First-principles data

Formula, Symmetry, System, Method, Result
F₆InSbV, P3, uud state, r2SCAN+rVV10, max. atomic spin moment ms 2.659 Bohr magnetons; energy with respect to the calculation started from parallel spins -0.329 meV per V atom
B₂GaIn₄P₇, Imm2, +3% isotropic strain within the (010) plane, LDA, theoretical Eg^dir 0.292 eV
C5H5BrClN, Pca21, at 1 GPa, HLE16, theoretical Eg 2.63 eV
SSe₃SnW, Pm, -, MS-PBEl, theoretical Eg 0.00 eV
HfNbS₆Sr₂, P4/mmm, -, MACE-MPA-0 (machine-learned potential), enthalpy of formation -1.47 eV/atom
O₈SnTi₃, P2, uniaxial [100] strain of -0.75%, HSE06, theoretical Eg 3.94 eV
AlCo₂Ir₂Ti₂Zn, P4̄m2, -, r2SCAN+rVV10, total magnetic moment per atom 0.13 μB/atom
Pt3Al, Pm-3m, "+2% biaxial strain in the (111) plane, other dimensions held", HSE06, density of states within about 0.2 eV of the Fermi energy 0.518 states/eV per atom; average vF 5.294 10⁵ m/s
aluminum monoselenide, -, "2D sheet, isotropic in-plane strain of -1%", HSE06@PBE, ionization potential (IP) 6.30 eV
C₆H₂B₂Cl₂Te₄, P1̄, under an applied pressure of 2 GPa, GW (G₀W₀@PBEsol), theoretical Eg^dir 3.112 eV
Zr3MoSe2Te6, P2/m, -, rev-vdW-DF2, enthalpy of formation -0.77 eV/atom
CsPdRbSe₂, C2/m, "C2/m site ordering, fraction of unlike pairs = 43%", PBEsol, atomic volume 29.9 Å³ per atom